{"compound": "LaAu2Zn2", "space_group": "I4/mmm", "method": "WC", "density of states within about 0.2 eV of the Fermi level [states/eV per atom]": 0.587}
{"compound": "HfSnSe4", "space_group": "P21/m", "system": "sheet, 2 layers", "method": "HSEsol", "electron affinity [eV]": 5.1}
{"compound": "α-Ga2O3(11-20) surface", "system": "10.0 Å thick layer", "method": "r2SCAN+rVV10", "surface energy [J/m2]": 1.9}
{"compound": "PtAgF6", "space_group": "R-3", "system": "neutral Ag-on-Pt antisite, 32-atom cell", "method": "PBEsol", "density of states within about 0.4 eV of the Fermi level [states/eV per atom]": 0.603}
{"compound": "Ta6Mo5Co", "space_group": "Immm", "method": "r²SCAN", "bulk modulus [GPa]": 239}
{"compound": "Ge2PtS2Te2", "space_group": "C2/m", "system": "2D sheet, layer number N = 1", "method": "PET-OMAD-S+D3(BJ) (machine-learned potential)", "cleavage energy [J/m2]": 0.7}
{"compound": "ordered PtS0.5SeTe0.5", "space_group": "Pm", "system": "As_Te defect (site 2 of 2), substituted fraction x = 1/4", "method": "rVV10", "density of states within about 0.4 eV of the Fermi level [states/eV per atom]": 0.268}
{"compound": "CoPtNi3(11-20) surface", "space_group": "R3m", "system": "3.9 Å thick layer", "method": "PBEsol+DMFT", "calculated band gap [eV]": 0.0}
{"compound": "Zr4Ru", "space_group": "P-1", "method": "r²SCAN", "volume [Å³/atom]": 21}
{"compound": "Co4PdNi", "space_group": "P-6m2", "system": "neutral V_Co defect (next to 9 Co and 3 Pd), supercell size: 54 atoms", "method": "PBEsol", "remark": "doubtful", "net spin moment of the cell [μB]": 67.07}
{"compound": "Be3CuS4", "space_group": "P-43m", "method": "PBEsol", "volume [Å³/atom]": 15}
{"compound": "ordered Ta2.5Nb0.5Rh", "space_group": "P-4m2", "system": "neutral V_Ta defect (site 1 of 2), supercell size: 32 atoms", "method": "PBEsol", "density of states within about 0.4 eV of the Fermi level [states/eV per atom]": 0.772}
{"compound": "ordered Ge0.5SiSn0.5C", "space_group": "P63mc", "system": "neutral Sn_Ge defect, 36-atom simulation cell, with respect to the elemental phases", "method": "PET-OMAD-S (machine-learned potential)", "formation energy [eV]": 1.3}
{"compound": "YTi2Rh3", "space_group": "P4/mmm", "method": "PBEsol", "bulk modulus [GPa]": 161}
{"compound": "Ta2CSb2", "space_group": "R-3m", "system": "sheet, 1 layer", "method": "rVV10", "remark": "doubtful", "cleavage energy [J/m2]": 0.4}
{"compound": "Ti2WNi", "space_group": "Fm-3m", "system": "Hf substituting for Ti, 1 in 16", "method": "HISS", "density of states within about 0.4 eV of the Fermi level [states/eV per atom]": 0.371}